Simulation summary

Within rev-vdW-DF2//r2SCAN+rVV10, the reaction Pb* + 2 F* + HI(g) → Pb vacancy + PbFI(g) + HF(g) at a top Pb atom (originally bonded to 7 F) on β-PbF2(111) (1.35 nm² cell) (remark: r2SCAN+rVV10 missed its lab check on which materials etch; may include a rearrangement of the surface; the vacancy's form may be peculiar to r2SCAN+rVV10) is found to have an overall ΔE per removed atom of 2.71 eV.
Within RPBE//r2SCAN+rVV10, the reaction Zn* + 2 F* + 2 Hacnac(g) → Zn vacancy + Zn(acnac)2(g) + 2 HF(g) (acnac = 4-iminopent-2-en-2-olate) at a top Zn atom (originally bonded to 5 F) on ZnF2 (110) (in-plane supercell area: 1.65 nm2) (remark: r2SCAN+rVV10 missed its lab check on which materials etch) is found to have an overall ΔE per removed atom of 1.46 eV.